{"compound": "Si2Cl6 adsorbed on Ni-terminated δ-Ni2Si(100) (axes b < a < c) precovered with 22.9 Ni per nm²", "system": "1.05 nm² cell", "method": "rev-vdW-DF2", "minimum bond length from adsorbed-species chlorine to surface nickel [Å]": 2.32, "longest chlorine-silicon bond length in the adsorbate [Å]": 2.08, "intra-adsorbate Si–Si bond length [Å]": 2.36}
{"compound": "ClF3/Ni(111), clean surface", "system": "coverage 1.20 per nm², reacted: split into Cl (on Ni) and 3 × F (on Ni), 3 Cl-F bonds opened", "method": "vdW-DF2", "min. d(Cl–Ni), adsorbate Cl to surface Ni [Å]": 2.37}
{"compound": "SiCl4* on NiSi2(111) (Si-terminated) with 15.6 Ni per nm² pre-adsorbed", "system": "1.15 nm² cell", "method": "rev-vdW-DF2", "minimum bond length from adsorbed-species chlorine to surface nickel [Å]": 2.38, "longest chlorine-silicon bond length in the adsorbate [Å]": 2.06}